Calculated properties

- CdC2N2H10Cl4 (P21/c): r2SCAN+D4 Wulff shape elongation 1.42, flatness of the equilibrium crystal shape 1.067, fractional area of the dominant set of symmetry-equivalent faces on the Wulff polyhedron 34 %, area-weighted mean surface energy from the Wulff construction 0.29 J/m2, E_f of a 5 nm nanoparticle -0.612 eV per atom, Wadell sphericity of the Wulff polyhedron 0.89
- SnInTe2 (R-3m): r2SCAN+rVV10 Wulff shape elongation 1, flatness of the equilibrium crystal shape 1.044, area-weighted mean surface energy from the Wulff construction 0.38 J/m2, E_f of a 5 nm nanoparticle -0.230 eV per atom, Wadell sphericity of the Wulff polyhedron 0.96
- IrY4Se3 (Cmmm): r2SCAN+rVV10 Wulff shape elongation 1, flatness of the equilibrium crystal shape 1.009, fractional area of the dominant set of symmetry-equivalent faces on the Wulff polyhedron 53 %, area-weighted mean surface energy from the Wulff construction 0.93 J/m2, E_f of a 5 nm nanoparticle -1.569 eV per atom, Wadell sphericity of the Wulff polyhedron 0.86
- ordered Ge0.75Si0.25 (P-4m2): r2SCAN+rVV10 Wulff shape elongation 1.02, flatness of the equilibrium crystal shape 1, fractional area of the dominant set of symmetry-equivalent faces on the Wulff polyhedron 38 %, area-weighted mean surface energy from the Wulff construction 1.363 J/m2, E_f of a 5 nm nanoparticle 0.238 eV per atom, Wadell sphericity of the Wulff polyhedron 0.97
- La2LiSe3 (P-3m1): r2SCAN+rVV10 Wulff shape elongation 1, flatness of the equilibrium crystal shape 1.77, fractional area of the dominant set of symmetry-equivalent faces on the Wulff polyhedron 52 %, area-weighted mean surface energy from the Wulff construction 0.54 J/m2, E_f of a 5 nm nanoparticle -1.925 eV per atom, Wadell sphericity of the Wulff polyhedron 0.83
- Sb4Se3 (R-3m): r2SCAN+D4 Wulff shape elongation 1, flatness of the equilibrium crystal shape 2.92, fractional area of the dominant set of symmetry-equivalent faces on the Wulff polyhedron 60 %, area-weighted mean surface energy from the Wulff construction 0.25 J/m2, E_f of a 5 nm nanoparticle -0.108 eV per atom, Wadell sphericity of the Wulff polyhedron 0.75
- MnPt5 (Cmmm): r2SCAN Wulff shape elongation 1.01, flatness of the equilibrium crystal shape 1.07, area-weighted mean surface energy from the Wulff construction 1.82 J/m2, E_f of a 5 nm nanoparticle -0.134 eV per atom, Wadell sphericity of the Wulff polyhedron 0.92
- perovskite VScO3: r2SCAN Wulff shape elongation 1.004, flatness of the equilibrium crystal shape 1.14, area-weighted mean surface energy from the Wulff construction 1.45 J/m2, E_f of a 5 nm nanoparticle -3.095 eV per atom, Wadell sphericity of the Wulff polyhedron 0.92
- T2-phase Ta5GeB2: r2SCAN Wulff shape elongation 1, flatness of the equilibrium crystal shape 1.1, fractional area of the dominant set of symmetry-equivalent faces on the Wulff polyhedron 33 %, area-weighted mean surface energy from the Wulff construction 3.001 J/m2, E_f of a 5 nm nanoparticle -0.332 eV per atom, Wadell sphericity of the Wulff polyhedron 0.98
- In5PtTb (P4/mmm): r2SCAN+rVV10 Wulff shape elongation 1, flatness of the equilibrium crystal shape 1.036, area-weighted mean surface energy from the Wulff construction 0.92 J/m2, E_f of a 5 nm nanoparticle -0.394 eV per atom, Wadell sphericity of the Wulff polyhedron 0.93
- Ta2Ti4C5 (C2/m): r2SCAN Wulff shape elongation 1.01, flatness of the equilibrium crystal shape 1, fractional area of the dominant set of symmetry-equivalent faces on the Wulff polyhedron 64.9 %, area-weighted mean surface energy from the Wulff construction 2.15 J/m2, E_f of a 5 nm nanoparticle -0.735 eV per atom, Wadell sphericity of the Wulff polyhedron 0.82
- eta-Pd2Zr4O: r2SCAN+rVV10 Wulff shape elongation 1, flatness of the equilibrium crystal shape 1, area-weighted mean surface energy from the Wulff construction 2.082 J/m2, E_f of a 5 nm nanoparticle -0.992 eV per atom, Wadell sphericity of the Wulff polyhedron 0.99
- Fe3GeTe2 (P63/mmc): r2SCAN Wulff shape elongation 1
- FeB-type TiSi: r2SCAN+rVV10 Wulff shape elongation 1.17, flatness of the equilibrium crystal shape 1.01, fractional area of the dominant set of symmetry-equivalent faces on the Wulff polyhedron 35 %, area-weighted mean surface energy from the Wulff construction 2.063 J/m2, E_f of a 5 nm nanoparticle -0.572 eV per atom, Wadell sphericity of the Wulff polyhedron 0.92
- Cu4Sm3Ge4 (Immm): r2SCAN Wulff shape elongation 1.03, flatness of the equilibrium crystal shape 1.135, fractional area of the dominant set of symmetry-equivalent faces on the Wulff polyhedron 35 %, area-weighted mean surface energy from the Wulff construction 1.30 J/m2, E_f of a 5 nm nanoparticle -0.497 eV per atom, Wadell sphericity of the Wulff polyhedron 0.95
- Ta2Hf2C3 (C2/m): r2SCAN Wulff shape elongation 1.06, flatness of the equilibrium crystal shape 1.039, fractional area of the dominant set of symmetry-equivalent faces on the Wulff polyhedron 63 %, area-weighted mean surface energy from the Wulff construction 2.25 J/m2, E_f of a 5 nm nanoparticle -0.613 eV per atom, Wadell sphericity of the Wulff polyhedron 0.84
- Mn5B6 (Cmmm): r2SCAN Wulff shape elongation 1.02, flatness of the equilibrium crystal shape 1.01, area-weighted mean surface energy from the Wulff construction 2.351 J/m2, E_f of a 5 nm nanoparticle -0.255 eV per atom
- ordered Cd0.25Zn0.75Se (P-43m): r2SCAN+rVV10 Wulff shape elongation 1, flatness of the equilibrium crystal shape 1, fractional area of the dominant set of symmetry-equivalent faces on the Wulff polyhedron 95.8 %, area-weighted mean surface energy from the Wulff construction 0.52 J/m2, E_f of a 5 nm nanoparticle -0.686 eV per atom, Wadell sphericity of the Wulff polyhedron 0.92
- VTa2B4 (Immm): r2SCAN Wulff shape elongation 1.02, flatness of the equilibrium crystal shape 1.05, fractional area of the dominant set of symmetry-equivalent faces on the Wulff polyhedron 47 %, area-weighted mean surface energy from the Wulff construction 2.999 J/m2, E_f of a 5 nm nanoparticle -0.559 eV per atom, Wadell sphericity of the Wulff polyhedron 0.93
- IrMgO4 (Cmmm): r2SCAN Wulff shape elongation 1.16, flatness of the equilibrium crystal shape 1.59, fractional area of the dominant set of symmetry-equivalent faces on the Wulff polyhedron 41 %, area-weighted mean surface energy from the Wulff construction 1.003 J/m2, E_f of a 5 nm nanoparticle -1.376 eV per atom, Wadell sphericity of the Wulff polyhedron 0.87
- CuMnBaAs2 (I-4m2): r2SCAN Wulff shape elongation 1, flatness of the equilibrium crystal shape 1.371, area-weighted mean surface energy from the Wulff construction 0.61 J/m2, E_f of a 5 nm nanoparticle -0.687 eV per atom, Wadell sphericity of the Wulff polyhedron 0.87
- MoDyB4 (Pbam): r2SCAN+rVV10 Wulff shape elongation 1.039, flatness of the equilibrium crystal shape 1.03, fractional area of the dominant set of symmetry-equivalent faces on the Wulff polyhedron 34 %, area-weighted mean surface energy from the Wulff construction 2.93 J/m2, E_f of a 5 nm nanoparticle -0.465 eV per atom, Wadell sphericity of the Wulff polyhedron 0.94
- Ir2Mn (Cm): r2SCAN Wulff shape elongation 1, flatness of the equilibrium crystal shape 1.03, area-weighted mean surface energy from the Wulff construction 2.40 J/m2, E_f of a 5 nm nanoparticle -0.011 eV per atom, Wadell sphericity of the Wulff polyhedron 0.94
- MnTa2B2 (P4/mbm): r2SCAN Wulff shape elongation 1.06, flatness of the equilibrium crystal shape 1, area-weighted mean surface energy from the Wulff construction 3.212 J/m2, E_f of a 5 nm nanoparticle -0.418 eV per atom, Wadell sphericity of the Wulff polyhedron 0.96